We ran r2SCAN on V4Ir5Al (space group P4/mmm) and found that its magnetization M is 0.0 μB/atom.